GaAlSb2 (R3m) / r2SCAN+rVV10 / shear modulus 33 GPa / Young's modulus 84 GPa
Na3Zn2SbO6 (C2/m), (1 3 1) surface plane / r²SCAN / surface energy 0.82 J/m²